* Bi2Mg9Te6 (I213): r²SCAN+rVV10 crystal density 4.34 g/cm³, energy relative to competing phases 139 meV per atom, cohesive energy 2.82 eV per atom
* SnCuCa2GeAs (P63mc, hexagonal): r²SCAN crystal density 4.79 g/cm³, energy relative to competing phases 15 meV per atom, cohesive energy 3.75 eV per atom, N(E_F) 0.03 per eV per atom
* ScZrMn3Co (P63mc): r²SCAN crystal density 6.41 g/cm³, energy relative to competing phases 47 meV per atom, cohesive energy 4.19 eV per atom, N(E_F) 0.75 per eV per atom
* Fe2MgY (P4/nmm, tetragonal): r²SCAN crystal density 4.77 g/cm³, energy relative to competing phases 83 meV per atom, cohesive energy 3.76 eV per atom, N(E_F) 0.56 per eV per atom
* IrMn2O6 (C2/m, monoclinic): r²SCAN+U crystal density 7.12 g/cm³, energy relative to competing phases 40 meV per atom
* RuTiO4 (I41md, tetragonal): r²SCAN+U crystal density 5.55 g/cm³, energy relative to competing phases 31 meV per atom
* Cu2Ti (I4/mmm, tetragonal): r²SCAN crystal density 7.35 g/cm³, cohesive energy 4.27 eV per atom, N(E_F) 0.304 per eV per atom
* Mo2YLaN6 (P21/m, monoclinic): r²SCAN crystal density 5.40 g/cm³, energy relative to competing phases 10 meV per atom, cohesive energy 5.90 eV per atom
* Fe8Mn3Nd3B4 (P6/mmm, hexagonal): r²SCAN crystal density 7.49 g/cm³, energy relative to competing phases 69 meV per atom, N(E_F) 0.61 per eV per atom
* B2O2S (P21/c, monoclinic): r²SCAN+rVV10 crystal density 1.96 g/cm³, energy relative to competing phases 73 meV per atom, cohesive energy 6.08 eV per atom
* Sn3AlSb3 (P3m1, trigonal): r²SCAN+rVV10 crystal density 6.12 g/cm³, energy relative to competing phases 16 meV per atom, cohesive energy 3.28 eV per atom, N(E_F) 0.26 per eV per atom
* bismuth manganite (P21/c, monoclinic): r²SCAN+U crystal density 8.51 g/cm³, energy relative to competing phases 34 meV per atom [experiment: BiMnO3 (perovskite): density 8.43 g/cm³ (from unit-cell volume)]